DFT results

According to r2SCAN, a lead-on-silver substitution (Pb_Ag) in rhombohedral Ag3VS3Se (#160) (1 in 12) has a net spin magnetic moment per cell of 1 μB and a largest atomic spin magnetic moment of 0.955 μB.
According to r2SCAN, a neutral oxygen vacancy defect (VO) (site 3 of 7) in triclinic Gd2CuS2Te2O14 (#2) (42-atom cell) has a net spin magnetic moment per cell of 30 μB and a largest atomic spin magnetic moment of 6.932 μB.
According to HSE12, the (11-20) surface of Y3AsS2 (P-3m1) (9.8 Å film) has a vacuum work function of 2.76 eV.
According to r2SCAN, a bromine-on-oxygen substitution (BrO) (site 2 of 6) in monoclinic Sc3ZrO6 (#11) (1 in 24) has a substitutional energy of 6.94 eV.
According to PBEsol, orthorhombic Al2MnWO8 (#65) has a hole conductivity effective mass (directional harmonic mean) of 1.793 m₀, a Hill shear modulus of 121.7 GPa, an E_VRH of 307.4 GPa, a largest atomic spin magnetic moment of 2.450 μB, a Poisson's ratio (Voigt–Reuss–Hill average) of 0.263 and an isotropic aggregate V_P of 7.898 km/s.
At the r2SCAN level, triclinic Ag2PdCoF6 (#2) shows a θ_D^el of 229.9 K.
In the lab, Al2O3 (phase not stated) shows a band gap of 8.8 eV (direct). At the N12-SX level, Al2O3 (Pbcn) shows a computed width of the largest electronic gap close to E_F of 8.069 eV and a computed gap between the highest occupied and lowest unoccupied levels of 8.069 eV.
At the r2SCAN level, a neutral tin vacancy defect (VSn) in monoclinic BaAgAuSnSe4 (#5) (32-atom cell) (remark: doubtful) shows a net spin magnetic moment per cell of 0.000 μB.
According to r²SCAN+rVV10+SOC, AuCu3In (C2/c) has an average DOS within approximately ±0.4 eV of the Fermi level of 0.268 states/eV per atom.
At the PET-MAD-S 1.6 (machine-learned potential) level, the (101) surface of tetragonal V4Ru4Ir5 (#87) (10.5 Å film) shows a γ_surf of 3.22 J m⁻².
According to HSEsol, the (110) surface of cubic SrCaSn (#216) (16.3 Å film) has an electron affinity of 2.71 eV.
According to r2SCAN, a copper-on-iridium substitution (CuIr) in orthorhombic Ti3Ir2Si3 (#63) (1 in 12) has a substitutional energy of 1.37 eV.